First-principles data

crystal	theory	remark	per-path rate constant for adatom exchange with a surface atom at 25 °C [s⁻¹]	per-path rate constant for adatom exchange with a surface atom at 100 °C [s⁻¹]	per-path rate constant for adatom exchange with a surface atom at 250 °C [s⁻¹]	per-path rate constant for adatom exchange with a surface atom at 400 °C [s⁻¹]
Cu adatom on Cu(100), 1.5% biaxial compression	transition-state theory on RPBE with r2SCAN+rVV10's prefactor	not checked against measurements; the prefactor is assumed, and may be tenfold off	0.0025	2.8	8200	690000
a single Cu adatom on Ta(110) with Si in a quarter of its top layer	transition-state theory on PBEsol with r2SCAN+rVV10's prefactor	not checked against measurements; the added element's arrangement is assumed; the prefactor is assumed, and may be tenfold off	18	3400	1.4e+06	3.8e+07
single adatom of Ru on Co(0001) with one quarter of its top-layer sites taken by Mg	transition-state theory on RPBE	not checked against measurements; the added element's arrangement is assumed; the prefactor is assumed, and may be tenfold off	8.3e-11	2.9e-06	0.45	330
single adatom of Co on Mo(110) with one quarter of its top-layer sites taken by Ni	transition-state theory on r2SCAN+rVV10	not checked against measurements; the added element's arrangement is assumed; the prefactor is assumed, and may be tenfold off	3e-05	0.087	770	120000
a single Cu adatom on W(110) with Ga in a quarter of its top layer	transition-state theory on PBEsol with r2SCAN+rVV10's prefactor	not checked against measurements; the added element's arrangement is assumed; the prefactor is assumed, and may be tenfold off	0.022	13	19000	1.1e+06
a single Mo adatom on Ru(10-10)	transition-state theory on PBEsol	the same calculation in r2SCAN+rVV10 missed its lab check on barriers; the prefactor is assumed, and may be tenfold off	7.1e-18	6.6e-12	4.2e-05	0.25